## BiVO₄ (space group P4/nbm)
DFT-r2SCAN results
bulk modulus B: 136 GPa
experiment: BiVO4 (C2/c): bulk modulus = 150 GPa

## ordered Mo₀.₂₅W₀.₇₅O₂ (space group P-6m2)
PET-OMAD-S+D3(BJ) (machine-learned potential) results
bulk modulus B: 102 GPa

## NbSiC₂ (space group R3m)
PET-OMAD-S (machine-learned potential) results
bulk modulus B: 196 GPa

## AlGa₂PAs₂ (space group P1)
PET-MAD-S 1.6 (machine-learned potential) results
bulk modulus B: 70 GPa